DFT results

1. a-SiO2 terminated by OH at an areal density of 4.1 nm⁻², band of the symmetric C-H stretch of CH3 bonded to C (the lower in wavenumber of 2 such; one mode per cell) at the reacting site before the step (O)2Hf(NEtMe)2* + H2O → (O)2Hf(NEtMe)(OH)* + HNEtMe (earlier: Hf(NEtMe)4 binds at O-H and loses NEtMe as HNEtMe, then the grafted group loses NEtMe as HNEtMe to another O-H), slab model with a cell area of 1.5 nm²: r2SCAN+rVV10 (remark: one small patch, and a learned potential made the glass) mean length of the bonds involved in the stretch 1.099 Å, Cartesian IFC between the bonded atoms in the bond direction 28.6 eV/Å²